First-principles data

GGA-PBEsol gives a neutral H interstitial in 1T-NbS2 (P-3m1) (under +1% of biaxial strain in the (0001) plane, 27-atom cell, Nb-rich) (remark: doubtful: it includes the strain energy of another functional's geometry) an E_f of -0.09 eV.

r²SCAN predicts that a neutral Ir vacancy (V_Ir) in A15 IrTi3 (32-atom cell, Ir-rich) has an E_f of 5.11 eV.

GGA-PBE predicts that a neutral Cu vacancy (V_Cu) in hexagonal CuNaAs (P6_3/mmc) (24-atom cell, from the pure elements) (remark: doubtful) has an E_f of 1.01 eV.

SevenNet-l3i5+D3(BJ) (machine-learned potential) gives a neutral S vacancy (V_S) in a sheet of HfSSe (36-atom cell, from the pure elements) an E_f of 3.04 eV.